Simulation summary

We ran r²SCAN+U on LaGa₃O₆ (No. 14) (spin polarisation off) and found that its volume is 11.3 Å³ per atom.
When Cr₂TiGeSe₆ (No. 43) is calculated with r²SCAN, the formation energy is -0.80 eV per atom.